First-principles data

H grain-boundary diffusion in fcc Rh along the Σ5 (310)[001] symmetric tilt boundary by RPBE (remark: the same calculation in r2SCAN missed its lab check) => activation energy for diffusion along [001] (including any defect formation energy) 0.14 eV, activation energy for diffusion along [1-30] (including any defect formation energy) 0.09 eV, activation energy difference relative to bulk diffusion, along the easiest direction -0.28 eV, E_a,gb(min) − E_a,bulk + ΔE_seg -0.57 eV
P diffusion along the Σ5 (210)[001] symmetric tilt grain boundary in fcc Cu by r²SCAN (remark: this method missed its lab check) => activation energy for diffusion along [001] (including any defect formation energy) 0.91 eV, activation energy for diffusion along [1-20] (including any defect formation energy) 1.37 eV, activation energy difference relative to bulk diffusion, along the easiest direction -0.60 eV, E_a,gb(min) − E_a,bulk + ΔE_seg -1.50 eV